## baddeleyite-type hafnia, Bᵢ, charge 0, spin 1/2, about C1 symmetry, nucleus: Hf with 7 O at 2.10 to 2.21 Å and 1 B at 2.36 Å, 2.36 Å from the atom with the most spin
r²SCAN on HSE06 geometries results
remark: hardly checked against measurements for such a metal; this charge is never the stable one; the orbital term is left out, and may be large; the isotropic part lacks core polarization
isotropic hyperfine coupling constant of ¹⁷⁷Hf: -24.9 MHz
dipolar ¹⁷⁷Hf hyperfine coupling constant T (A∥ = a_iso + 2T): 8.13 MHz